formation of [InCl6]³⁻ and H2O from [InCl5(H2O)]²⁻ and Cl⁻ in aqueous solution | ωB97M-V/SMD//B3LYP-D4 with no outer waters (remark: this method missed its lab check; the method's mean absolute error on like measurements is 8.1 log units) | log10 K_assoc at T = 25 °C: -1.2 | standard Gibbs energy of reaction (ΔrG°) at 25 °C: 6.8 kJ/mol
(210) titanium monosilicide surface (space group Pnma), outer planes as cut: Ti2/Si2/Si2/Ti2 at depths of 0.0/0.1/1.8/1.9 Å, axes: 6.5 × 3.6 × 5.0 Å | optB88-vdW//rev-vdW-DF2 (remark: not checked against measurements) | surface formation energy: 2.58 J m-2
surface reaction SiF2I_ads → SiF2_ads + I_ads on NiSi(010) terminated by both Ni and Si atoms (axis convention b < a < c) | rev-vdW-DF2 (remark: not checked against measurements) | reaction energy E_rxn, non-interacting separate adsorbates: -0.56 eV
amorphous InGaZnO4 cooled from the melt at 3 K/ps, O atom (bonded to 3 In and 1 Ga; 3.89 Å from the defect) at interstitial H (charge +1; as a hydroxyl; nearest metals Zn at 2.3 Å, Ga at 2.4 Å, Zn at 2.4 Å, In at 2.6 Å and Zn at 2.7 Å) | r2SCAN meta-GGA (remark: such values missed their lab check; a learned potential made the glass) | ¹⁷O quadrupole coupling constant (C_Q): -3.00 MHz | EFG asymmetry parameter η: 0.46